Simulation summary

According to HSE06 hybrid DFT, the C vacancy (VC) in 4H-silicon carbide (4H polytype, charge -1, spin 1/2, on the quasi-cubic site of C, about Cs symmetry, nucleus: C with 4 Si at 1.87 to 1.95 Å, 3.54 Å from the atom with the most spin, mean of 2 alike) has a ¹³C hyperfine tensor eigenvalue with the smallest absolute value of 18.3 MHz, an intermediate-magnitude principal value of the ¹³C hyperfine tensor of 18.6 MHz, a largest-magnitude principal value of the ¹³C hyperfine tensor of 28.1 MHz and a core spin-polarisation contribution to the ¹³C Fermi contact term of -3.05 MHz.
According to HSE06 hybrid DFT, Mg on a lattice site (MgC) in carbon (C) (No. 227) (charge +1, spin 3/2, about Td symmetry, nucleus: C with 4 C at 1.52 to 1.54 Å, 3.69 Å from the atom with the most spin, mean of 12 alike) has a ¹³C hyperfine tensor eigenvalue with the smallest absolute value of 1.23 MHz, an intermediate-magnitude principal value of the ¹³C hyperfine tensor of 1.36 MHz, a largest-magnitude principal value of the ¹³C hyperfine tensor of 3.01 MHz and a core spin-polarisation contribution to the ¹³C Fermi contact term of -0.43 MHz.